{"formula": "Sb2Te3", "sg": "R-3m, No. 166", "case": "under biaxial strain of -1.5% in the (0001) plane", "xc": "PBE+D3(BJ)", "lowest optical phonon at the zone centre (negative if imaginary) [cm⁻¹]": 51.57}
{"formula": "Al2NP", "sg": "R3m, No. 160", "case": "under biaxial strain of -1.2% in the (0001) plane", "xc": "PET-OMat-S+D3(BJ) (machine-learned potential)", "lowest optical phonon at the zone centre (negative if imaginary) [cm⁻¹]": 169.5}
{"formula": "AsCu3P", "sg": "Pmm2, No. 25", "xc": "PET-MAD-S 1.6 (machine-learned potential)", "lowest optical phonon at the zone centre (negative if imaginary) [cm⁻¹]": 90.38}
{"formula": "monoclinic HNaO", "sg": "P21/m, No. 11", "case": "-3% strain along the [100] axis, no transverse cell relaxation", "xc": "DFT (PBE)", "lowest optical phonon at the zone centre (negative if imaginary) [cm⁻¹]": -167.4, "mean electronic relative permittivity": 2.346, "long-wavelength refractive index (mean over directions)": 1.532, "experiment": "unstrained HNaO (orthorhombic, Cmcm): refractive index 1.457 (at 589 nm, least principal value)"}
{"formula": "PbPt6Si2", "sg": "P-6, No. 174", "xc": "PET-OMat-S (machine-learned potential)", "lowest optical phonon at the zone centre (negative if imaginary) [cm⁻¹]": 20.40}
{"formula": "4H-SiC", "sg": "P63mc", "case": "+2.25% biaxial strain in the (0001) plane, other dimensions held", "xc": "PET-OMat-S (machine-learned potential)", "lowest optical phonon at the zone centre (negative if imaginary) [cm⁻¹]": 191.9}
{"formula": "FNZr", "sg": "F-43m, No. 216", "xc": "DFT (PBEsol)", "lowest optical phonon at the zone centre (negative if imaginary) [cm⁻¹]": 255.6, "mean electronic relative permittivity": 6.824, "long-wavelength refractive index (mean over directions)": 2.612, "birefringence (extraordinary less ordinary index)": 0.000}
{"formula": "Si5Ge3", "sg": "P-43m", "xc": "DFT (PBEsol)", "lowest optical phonon at the zone centre (negative if imaginary) [cm⁻¹]": 90.97}